PET-OMat-S (machine-learned potential) predicts that ordered MgS0.6Te0.2Se0.2 (Imm2, no. 44) has a bulk modulus B of 62 GPa.
hybrid DFT (HSE06) gives Na incorporated on the Pd sublattice (site 1 of 2) in D022 NbPd3 (I4/mmm, no. 139) (1 in 27) a substitutional energy of 2.42 eV.
DFT (r2SCAN) gives Pt4Ni(110) surface (I4/m, no. 87) (12.9 Å film) a surface energy per unit area of 2.25 J m-2.
DFT (r2SCAN) gives a neutral Al-on-Ga antisite defect (site 1 of 2) in ordered IrGa0.75Al0.25 (P4/mmm, no. 123) (32-atom cell, from the pure elements) an energy of formation of -1.13 eV.
hybrid DFT (HSE06) gives Mg4MnNi7 (Cmm2, no. 35) (close pair) a density of states within about 0.4 eV of the Fermi energy of 0.318 states/eV per atom and a max. atomic spin moment ms of 3.889 μB.
r2SCAN+SOC gives Hf2RuSi2(100) surface (P4/mbm, no. 127) (15.6 Å film) a workfunction of 4.16 eV.
hybrid DFT (HSE06) gives a (010)-oriented film of Ca3YZr2N6 (about 10 Å thick ({11-20} on the underlying hexagonal axes), with Cd for the outermost Ca) a calculated band gap of 0.00 eV.
hybrid DFT (HSE06) gives a neutral Ag vacancy defect in BaSrPdAg (F-43m, no. 216) (32-atom cell) a density of states within about 0.4 eV of the Fermi energy of 0.484 states/eV per atom.
optB88-vdW predicts that a neutral Zn-on-Mg antisite defect (site 2 of 2) in Mg6ZnAl (P3m1, no. 156) (72-atom cell) has a density of states within about 0.4 eV of the Fermi energy of 0.370 states/eV per atom.
hybrid DFT (HSE06) gives the (001) surface of HfTi2V2N5 (I4/mmm) (10.6 Å film) a calculated band gap of 0.00 eV.
DFT-LDA gives CaH2F4(010) surface (Fddd, no. 70) (5.0 Å film) a calculated band gap of 7.13 eV.
hybrid DFT (HSE06) gives the (11-20) surface of Na2Ta2SeS3 (P3m1) (5.1 Å film) (remark: doubtful) a workfunction of 3.50 eV.
DFT (r2SCAN) predicts that Ca5MgTe4S2 (C2/m) (remark: doubtful) has an effective mass of electrons of 0.41 m_e.
HISS predicts that Ba4SnPbBi5 (Pm, no. 6) has a density of states within about 0.4 eV of the Fermi energy of 0.341 states/eV per atom and a ΔE_mix vs. P2/m Ba4Sn2Bi5 and P2/m Ba4Pb2Bi5 of -1.160 meV atom⁻¹.
DFT (PBEsol) gives LaY2In6 (P6/mmm) (remark: without LO-TO splitting) a highest optical phonon frequency at Γ of 185 cm-1.
DFT (r2SCAN) gives Rb2PdBr4Cl2(101) surface (I4/mmm, no. 139) (11.8 Å film) an E_vac − E_CBM of 5.50 eV.
HISS gives ordered YSn0.75Si1.25 (C2, no. 5) a density of states within about 0.4 eV of the Fermi energy of 0.325 states/eV per atom.
DFT (r2SCAN) predicts that a neutral Pd vacancy defect in La2Pd6Zn (P-3m1, no. 164) (27-atom cell) has a mean outward displacement of first-shell atoms from the defect site of -0.032 angstrom and a maximum host-atom displacement Δr_max of 0.103 angstrom.
DFT-LDA predicts that Rh incorporated on the Ir sublattice in IrPt3 (Pm-3m, no. 221) (1 in 8) (remark: doubtful: it includes the strain energy of another functional's geometry) has a substitutional energy of -0.36 eV.
DFT-LDA predicts that δ-titanium dihydride(111) surface (10.1 Å film) has a workfunction of 4.50 eV.
DFT (r2SCAN) predicts that Ta2OsRu (C2, no. 5) has a volume per atom of 16.0 Å^3/atom.
hybrid DFT (HSE06) predicts that Sr2SbBr(101) surface (I41/amd, no. 141) (11.6 Å film) has a calculated band gap of 1.78 eV.
DFT (r2SCAN) predicts that Ga3Al4PAs6 (Cm, no. 8) has a calculated widest gap in the density of states around EF of 1.765 eV and a calculated energy gap between occupied and unoccupied states of 1.765 eV.
DFT (r2SCAN) predicts that ordered Ge0.75Si0.25(110) surface (I-42d, no. 122) (7.9 Å film, hydrogen-capped) has an E_vac − E_VBM of 4.62 eV.